- monoclinic Rb2Ra2SO2 (C2/m): vdW-DF2 highest zone-centre vibration of the computed cell 310.3 cm⁻¹
- triclinic ordered GaSe1.75S0.25 (P1): HSE06 hybrid DFT highest zone-centre vibration of the computed cell 400.6 cm⁻¹
- RaBe2As2 (I4/mmm): DFT (PBEsol) highest zone-centre vibration of the computed cell 507.0 cm⁻¹
- monoclinic InAlBP3 (Cm): DFT (PBEsol) highest zone-centre vibration of the computed cell 694.0 cm⁻¹
- orthorhombic MgCdZnTe3 (Imm2): DFT (PBEsol) highest zone-centre vibration of the computed cell 273.8 cm⁻¹
- monoclinic Pb2CdO2Cl2 (C2/m): r2SCAN+rVV10 highest zone-centre vibration of the computed cell 478.0 cm⁻¹
- Li2CoSnO4 (P2/m): MACE-MPA-0 (machine-learned potential) highest zone-centre vibration of the computed cell 539.4 cm⁻¹
- Cs2Na2OI2 (I4/mmm): r2SCAN meta-GGA highest zone-centre vibration of the computed cell 296.8 cm⁻¹